DFT results

zinc-blende AlAs (#216), pair made of H in an interstitial position and a vacant As site, charge +2, atom: As with 4 Al at 2.40 to 2.50 Å, 4.0 Å from the defect by HSE06 ΔSCF on r2SCAN geometries (remark: such values missed their lab check; one k-point can split like atoms by about 0.3 eV) → As 3d core-level shift relative to the perfect crystal 0.80 eV
CuAu-I ordered In0.5Ga0.5As, pair made of a vacant As site and Sn on the In site, In and Ga in alternate (001) planes (the real alloy is mostly random), charge 0, atom: As with 2 Ga at 2.49 to 2.50 Å, 1 In at 2.65 Å and 1 Sn at 2.73 Å, 2.7 Å from the defect by PBEsol ΔSCF on r2SCAN geometries (remark: such values missed their lab check; one k-point can split like atoms by about 0.3 eV) → As 3d core-level shift relative to the perfect crystal 0.05 eV
zinc-blende GaAs (#216), pair made of Sn on the Ga site and C on the As site, charge 0, atom: As with 3 Ga at 2.46 to 2.48 Å and 1 Sn at 2.64 Å, 2.6 Å from the defect by PBEsol ΔSCF on r2SCAN geometries (remark: such values missed their lab check; one k-point can split like atoms by about 0.3 eV) → As 3d core-level shift relative to the perfect crystal 0.16 eV
wurtzite GaN (#186), pair made of Li on the Ga site and As on the N site, charge 0, atom: As with 3 Ga at 2.34 to 2.35 Å, 1 Li at 2.39 Å and 3 N at 2.82 to 2.89 Å, part of the defect by HSE06 ΔSCF on r2SCAN geometries (remark: such values missed their lab check; HSE06 may give another structure; less sure, as charge may have moved towards the hole) → As 3d core-level binding energy shift relative to substitutional As on the Ga site in charge state +2 -4.05 eV
Al2O3/In0.5Ga0.5As(110) interface, As atom (bonded to 1 Si at 2.34 Å, 1 Ga at 2.54 Å and 1 In at 2.73 Å; bonded to the added Si; 0.6 Å into the In0.5Ga0.5As from the interface) at a Ga dangling bond (backed by three As) with Si in place of the Ga (charge +2; 1.4 Å into the In0.5Ga0.5As from the interface) in a stack by HSE06 ΔSCF (remark: atoms' shifts narrowly missed their lab check; one small model of the interface; the alloy is an ordered stand-in) → As 3d core-level shift relative to the same atom in the defect-free structure 1.17 eV